We ran AM05 on the (010) surface of GST (Ge2Sb2Te5) [Cm] (12.0 Å film) (remark: doubtful: it includes the strain energy of another functional's geometry) and found that its surface energy per unit area is 0.16 J m-2.